Calculated properties

At the DFT (PBEsol) level, Li2PdAl [F-43m, No. 216] shows an ωln of 18.3 meV, a London magnetic penetration depth of the defect-free crystal of 31 nm, a ξ_clean of 7688 nm and a λ × mean-squared phonon energy of 264 meV².